Computed values

According to r²SCAN, the (105) face of YCo$_{2}$Ge$_{2}$ [I4/mmm] (no spin) has a work function of 3.94 eV.

According to a fit to the RPA's screening (on r2SCAN's bands), Y$_{2}$Si$_{3}$O$_{3}$N$_{4}$ melilite has an inverse screening length of 1.43 Å⁻¹.